Simulation summary

Calculations on an O atom (neighbours Ga at 1.95 Å (which has 4 O), Ga at 2.00 Å (4 O), In at 2.07 Å (4 O), Zn at 2.11 Å (5 O); 2.44 Å from the defect) at an O vacancy (charge +2; the missing O was bonded to 2 In, 1 Ga and 1 Zn; nearest metals Zn at 2.0 Å, In at 2.4 Å, Ga at 2.6 Å, In at 2.8 Å and Zn at 3.2 Å) in amorphous InGaZnO4 (cooled at 3 K/ps) with r2SCAN (remark: not checked against measurements; a learned potential made the glass; without the cell's charged background, about 0.2 eV higher per unit of positive charge; with the core hole its sign may differ) yield an initial-state O 1s binding-energy shift (relative to its element's mean in the defect-free film) of 1.19 eV and an initial-state O 1s binding-energy shift (relative to the same atom without the defect) of 0.74 eV.